* bare (100) face of TiN, reaction [C2H3O2]* + RuCpEt(CO)2 → [C2H3O2]Ru(C5H5)Et(CO)* + CO (RuCpEt(CO)2 = dicarbonyl(cyclopentadienyl)(ethyl)ruthenium) at a full inhibitor layer of acetic acid (bound by AcOH → C2H3O2* + ½ H2; 5.6 per nm²), 1.78 nm² cell, gas at 10 Pa: transition-state theory on rev-vdW-DF2//r²SCAN+rVV10 (remark: not checked against measurements; from a constrained structure, not a true saddle; the final products' energy is unknown; with estimated vibrations) log10 of the net rate per site in s⁻¹ at 150 °C, for this reaction in the absence of competing ones -61.1, log10 of the net rate per site in s⁻¹ at 250 °C, for this reaction in the absence of competing ones -49.8, log10 of the net rate per site in s⁻¹ at 350 °C, for this reaction in the absence of competing ones -42.1